First-principles data

amorphous SiO2 with 4.1 Si-CH3 groups/nm², C atom (in C2H4; bonded to 2 H and C, and to Si of the surface) of reacted C2H4 (turned into C3H7 (with CH3 from the slab, on Si)), surface coverage 0.69 nm⁻²
functional: PBEsol ΔSCF on r2SCAN+rVV10 geometries
remark: not checked against measurements; one small patch, and a learned potential made the glass; other products may be lower
BE(C 1s) − BE(C 1s, C bonded to 2 H and C in C2H4 gas): -1.52 eV